{"formula": "Ga substituting for Ag at the Σ9 (221)[1-10] symmetric tilt grain boundary in fcc Ag", "case": "one Ga atom per 0.51 nm² of boundary, pulled along its normal at 0 K with the lateral lattice held, 80-site bicrystal 5.8 Å across at its narrowest with boundaries 14 Å apart, strain counted from the clean bicrystal's length", "xc": "DFT-r2SCAN", "distance between the Ag-Ga neighbours that the load stretches most (at 0% strain) [Å]": 2.75, "radius of the largest empty sphere between nuclei at 0% strain [Å]": 2.2}
{"formula": "alpha-quartz silica", "case": "complex of interstitial lithium and substitutional carbon on the oxygen site (Li_i–C_O), spin magnetic moments of 2 and 1 μB in charge states +1 and 0, respectively, metastable in charge state 0", "xc": "DFT-HSE06", "remark": "the pair isn't bound at some charges; such values missed their lab check", "structural relaxation energy of the q = +1 state from the atomic positions of the q = 0 state [eV]": 1.32, "electron–phonon coupling strength (Huang–Rhys factor) in charge state +1, from the geometry of charge state 0": 23, "accepting-mode phonon energy ħΩ for charge state +1, along the +1/0 configuration coordinate [meV]": 48, "structural relaxation energy of the q = 0 state from the atomic positions of the q = +1 state [eV]": 1.37, "electron–phonon coupling strength (Huang–Rhys factor) in charge state 0, from the geometry of charge state +1": 23, "accepting-mode phonon energy ħΩ for charge state 0, along the +1/0 configuration coordinate [meV]": 51}
{"formula": "otherwise unpassivated Ge(001)-(2×1)", "case": "reaction AsH* → As* + H* (decomposition of an adsorbed fragment; the group's H moves to a surface Ge atom that is two bonds from its site) bridging the two atoms of one dimer (Ge and Ge), slab model with a 2.56 nm² lateral cell", "xc": "HSE06-D3(BJ)//r2SCAN+rVV10", "remark": "not checked against measurements", "net energy change on reaction, ΔE [eV]": 0.58}
{"formula": "aminated monoclinic-phase HfO2(001) surface with 3.8 nm⁻² bridging NH2 plus 3.8 nm⁻² bridging OH", "case": "band of the antisymmetric Si-C stretch of CH3 bonded to Si (mixed with the rock of CH3 bonded to Si; 2 modes per cell) at the reacting site after the step N-H* + SiMe3(NMe2) → N-SiMe3* + HNMe2, computational cell 1.1 nm² in area", "xc": "DFT-PBEsol", "remark": "such values missed their lab check in r2SCAN+rVV10; the product may have lower forms", "harmonic band position averaged over modes with intensities as weights [1/cm]": 665}
{"formula": "fluorine-passivated Si(100)-2×1 surface with a single F on every dimer atom", "case": "O atom (in CO2; bonded to C) of reacted CO2 (inserted into a surface Si-Si bond), adsorption density 0.85 nm⁻²", "xc": "r2SCAN+rVV10", "remark": "other products may be lower", "oxygen–carbon bond length [Å]": 1.19, "z coordinate relative to the highest non-hydrogen atom of the slab without adsorbate [Å]": 1.1}
{"formula": "Mn-for-Al substitution at the CSL interface of Al3Sc(111) and WC-type TaN(0001) (Ta-terminated)", "case": "substituting for Al 1.1 Å from the interface plane, one solute atom per 0.87 nm², matched at 1:4 surface cells, rotated by 0°, TaN strained by -1.6% and -1.6%", "xc": "DFT-r2SCAN", "remark": "not checked against measurements; an idealized interface, with no sites tried inside the TaN", "energy change on moving the solute from a substitutional site in bulk Al3Sc to the segregation site [eV]": 0.41}
{"formula": "the gas-phase oxidative addition Ir(Me-amd)(CO) + Si2H6 → Ir(Me-amd)(SiH3)2(CO)", "case": "Me-amd: N,N'-dimethylacetamidinate", "xc": "ωB97X-D3(BJ)", "Hirshfeld partial charge on the Ir atom of the first reactant [e]": 0.06, "length of the reacting Si–Si bond in the second reactant [Å]": 2.33, "MBO of the reacting Si–Si bond in reactant 2": 0.95, "net atomic charge of the reacting Si in reactant 2 by Hirshfeld partitioning [e]": 0.2}
{"formula": "GaN:Be,Zr (8.33 and 8.33 cat%, respectively), layered hexagonal structure with the layers fixed flat", "case": "zero external stress, random alloy modelled by one Ga40Be4Zr4N48 SQS", "xc": "HSE06 on r2SCAN+rVV10 geometries", "remark": "not checked against measurements", "valence band offset relative to the wurtzite phase (anion-aligned) [eV]": 0.52, "E_CBM − E_CBM(wurtzite), aligned at the anions [eV]": -0.05}
{"formula": "Cl on O's site in amorphous In2O3", "case": "mean over sites", "xc": "HSE06 (relaxed in HSE06)", "remark": "a learned potential made the glass; not checked against measurements; a lower hop is often missed; one hop doesn't show how mobile it is", "smallest single-hop migration energy barrier for Cl at charge +1 [eV]": 1.10}
{"formula": "wurtzite GaN", "sg": "P63mc", "case": "Fe on Ga's site next to Ge on Ga's site, charge +1, spin 5/2, about Cs symmetry, nucleus: Ga with 4 N at 1.93 to 1.99 Å, 3.18 Å from the atom with the most spin, mean of 2 alike", "xc": "DFT-HSE06", "remark": "the isotropic part lacks core polarization", "A_iso(⁶⁹Ga) [MHz]": 6.86, "axial hyperfine coupling constant b of ⁶⁹Ga (with A∥ = a + 2b) [MHz]": 1.05}
{"formula": "clean GaAs(110) surface", "case": "C atom (bonded to H, 2 C and Hf; one of 5 alike) of intact adsorbed HfCp(NMe2)3, adsorption density 0.74 nm⁻²", "xc": "HSE06 ΔSCF on r2SCAN+rVV10 geometries", "remark": "not checked against measurements", "carbon 1s core-electron binding energy shift (ΔCEBE) relative to C bonded to H, 2 C and Hf in tris(dimethylamino)cyclopentadienyl hafnium vapor [eV]": -0.07}
{"formula": "amorphous In-Zn-O with In:Zn = 2:1", "case": "In atom (bonded to 6 O; 3.50 Å from the defect) at an O vacancy (charge +2; the missing O was bonded to 3 In; nearest metals In at 2.4 Å, In at 2.5 Å, Zn at 2.8 Å, In at 3.2 Å and In at 3.4 Å)", "xc": "LAK on r2SCAN geometries", "remark": "such values missed their lab check, which had only other elements; a learned potential made the glass", "nuclear quadrupole interaction constant C_Q(¹¹⁵In) [MHz]": -280}
{"formula": "monoclinic ZrO2", "sg": "P21/c", "case": "Mg on Zr's site next to Mg on Zr's site, charge -2, atom: Mg with 7 O at 2.03 to 2.34 Å, part of the defect", "xc": "PBEsol ΔSCF on r2SCAN geometries", "remark": "such values missed their lab check, which had only other elements; the frozen core may make Mg's shifts 10 to 20% too large", "Mg 2p binding energy minus that of magnesium substituting for zirconium in charge state -2 [eV]": 0.17}
{"formula": "Mg diffusion along the Σ3 (112)[1-10] symmetric tilt grain boundary in fcc Cu", "xc": "DFT-r2SCAN", "remark": "this method missed its lab check", "energy of substitutional Mg above the most favourable Mg configuration there [eV]": 0.00, "substitutional magnesium–copper vacancy pair energy relative to the most stable magnesium state there [eV]": 0.58, "excess energy of interstitial or interstitialcy Mg over the most favorable Mg state there [eV]": 1.07}
{"formula": "reaction Cu(iPr-amd)* → Cu* + iPr-amd* on Al/Cu-terminated θ-CuAl2(101)", "case": "iPr-amd: N,N'-diisopropylacetamidinate", "xc": "harmonic transition-state theory on optB88-vdW//rev-vdW-DF2", "remark": "the same calculation in rev-vdW-DF2 missed its lab check on barriers; the saddle has no imaginary mode on a rigid slab", "base-10 logarithm of the forward reaction rate constant in s⁻¹ at 200 °C": 8.5, "base-10 logarithm of the forward reaction rate constant in s⁻¹ at 300 °C": 9.2, "base-10 logarithm of the forward reaction rate constant in s⁻¹ at 400 °C": 9.7, "log₁₀(k_−1/s⁻¹), reverse step, per site with θ = 1 for each reacting adsorbate, T = 300 °C": 7.7, "log10 of the reactive sticking coefficient at 300 °C": 0.0}
{"formula": "amorphous Ga-Zn-O with Ga:Zn = 1:2", "case": "O atom (neighbours Ga at 1.84 Å (which has 4 O), Zn at 1.92 Å (3 O), Zn at 1.93 Å (4 O); 2.74 Å from the defect) at an O vacancy with one H 2.1 Å away (charge 0; as H on metal; the missing O was bonded to 1 Ga and 3 Zn; the metals nearest to the vacant site are Ga at 1.7 Å, Zn at 2.1 Å, Zn at 2.4 Å, Zn at 2.4 Å and Zn at 3.3 Å)", "xc": "HSE06 on r2SCAN geometries", "remark": "not checked against measurements; a learned potential made the glass; it may ionize in a larger cell; this form is never the stable one in HSE06", "¹⁷O isotropic hyperfine coupling constant [MHz]": -119, "¹⁷O HFC tensor principal value of least magnitude [MHz]": -110, "¹⁷O hyperfine coupling Ayy (intermediate-magnitude principal value) [MHz]": -110, "largest-magnitude principal value of the ¹⁷O hyperfine tensor [MHz]": -136}